Computed values

tetragonal zirconium dioxide(100) surface, 9.1 Å film; HSE06@PBE; ionization potential: 6.2 eV
Ni₃RhCu₂Al₂ [Fmm2]; PET-OMat-S (machine-learned potential); energy of formation: -0.3 eV per atom
ordered Ge₀.₄Si₀.₆(001) surface [C2/m], 16.1 Å film, hydrogen-capped; PBEsol; ionization potential: 4.7 eV
ordered SnS₁.₅Se₀.₅ [R3̄m]; MACE-MPA-0+D3(BJ) (machine-learned potential); energy of formation: -0.5 eV per atom